Calculated properties

DD-RSH-CAM run on h-boron nitride, gadolinium substituting for boron finished: nearest-neighbor Gd-N distance (charge state +2) = 2.22 Å, Gd displacement from the ideal lattice site, charge state +2 = 1.40 Å, nearest-neighbor Gd-N distance (charge state +1) = 2.13 Å, Gd displacement from the ideal lattice site, charge state +1 = 1.28 Å, nearest-neighbor Gd-N distance (charge state 0) = 2.11 Å, Gd displacement from the ideal lattice site, charge state 0 = 1.06 Å